Formula  Case  Method  Remark  Result
gas-phase dissociative electron attachment e⁻ + PMe2(OiPr) → PMe(OiPr) + CH3⁻  -  PBE0-D3(BJ)//ωB97X-D3(BJ)  not checked against measurements  minimum energy thermochemically required for the reaction at 0 K 2.99 eV
gas-phase ligand exchange Hf(N(CH3)2)4 + AlCl3 → Hf(N(CH3)2)3Cl + Al(N(CH3)2)Cl2  -  ωB97X-D3(BJ)  -  ΔS$_{rxn}$ at 298 K and 1 bar -2.6 J/(mol K); zero-point energy correction to the reaction enthalpy 6.1 kJ mol⁻¹
bare, unpassivated NiSi(010) (space group No. 62, Pnma setting, b shortest)  surface Ni atom (bonded to 4 Si, and to N of the adsorbate; 0.4 Å above the adsorbate-free surface's top heavy atom) beside intact adsorbed HfCp(NMe2)3, θ = 0.44 nm⁻²  RPBE ΔSCF on r2SCAN+rVV10 geometries  its lab check passed, but had no case like this; the thin slab distorts; the surface is metastable, as it has a lower form  Ni 2p3/2 binding energy shift relative to the substrate peak -0.67 eV
the gas-phase protolysis SiCl3OCH3 + CH3OH → SiCl2(OCH3)2 + HCl  -  transition-state theory with Eckart tunneling on ωB97M-V//ωB97X-D3(BJ)  this method missed its lab check on rates  log₁₀ reaction probability per collision (100 °C, high-pressure limit) -14.2; log₁₀ reaction probability per collision (200 °C, high-pressure limit) -12.4; log₁₀ reaction probability per collision (300 °C, high-pressure limit) -11.3; log₁₀ reaction probability per collision (400 °C, high-pressure limit) -10.5